Simulation summary

Al1 In4 Sb5 (space group No. 160) | rSCAN (remark: doubtful: it includes the strain energy of another functional's geometry) | energy of formation -0.2 eV per atom
C1 Ca3 Se1 (space group No. 221), constrained to the Ca3CTe lattice | rSCAN | lowest optical phonon at the zone centre (negative if imaginary) -66.98 cm⁻¹